Calculated properties

PBEsol ΔSCF on r2SCAN+rVV10 geometries run on Ru(0001), with a quarter layer of O in hcp hollows (2×2), surface Ru atom (bonded to O and 9 Ru, and to Cl of the adsorbate; 1.1 Å below the adsorbate-free surface's top heavy atom; one of 2 alike) beside intact adsorbed BCl3, coverage 0.99 per nm² (remark: its lab check passed, but had no case like this; at best metastable, as a reacted form is lower) finished: binding energy E_b of the ruthenium 3d5/2 level with respect to the Fermi energy after calibration to one experimental line = 280.11 eV, Ru 3d5/2 core-level shift with respect to the substrate line = 0.12 eV